BaCuAsS4 in I-4; r2SCAN+rVV10 shifted to the HSE06 gap; refractive index perpendicular to the c axis at 589 nm: 2.98; refractive index along the c axis at 589 nm: 2.89
europium scandium selenide EuSc2Se4 in Pnma; r2SCAN shifted to the HSE06 gap; n_a(589 nm): 2.96; real part of the refractive index for E ∥ b at 589 nm: 2.63; refractive index along the c axis at 589 nm: 2.97
C5H5Br2N in Pca21; r2SCAN+rVV10 shifted to the HSE06 gap; n_a(589 nm): 1.81; real part of the refractive index for E ∥ b at 589 nm: 1.78; refractive index along the c axis at 589 nm: 2.12
lithium uranium selenide Li2USe3 in Cmmm; r2SCAN shifted to the HSE06 gap; n_a(589 nm): 2.52; real part of the refractive index for E ∥ b at 589 nm: 2.30; refractive index along the c axis at 589 nm: 2.53
RbNaAuAs in P21/m; r2SCAN+rVV10 shifted to the HSE06 gap; real part of the refractive index for E ∥ b at 589 nm: 3.33; refractive index (589 nm, 36° from c): 2.73; principal refractive index at 589 nm (52° from a): 3.70
thallium cadmium gallium fluoride TlCdGaF6 in Imma; r2SCAN shifted to the HSE06 gap; n_a(589 nm): 1.64; real part of the refractive index for E ∥ b at 589 nm: 1.63; refractive index along the c axis at 589 nm: 1.64
sodium technetium bromide Na2TcBr6 in P21/c; r2SCAN+rVV10 shifted to the HSE06 gap; n_a(589 nm): 2.26; real part of the refractive index for E ∥ b at 589 nm: 2.30; refractive index along c* at a wavelength of 589 nm: 2.30
strontium rhodium fluoride Sr2RhF7 in P21/c; r2SCAN shifted to the HSE06 gap; refractive index (589 nm, 42° from c): 1.59; real part of the refractive index for E ∥ b at 589 nm: 1.60; principal refractive index at 589 nm (43° from a): 1.61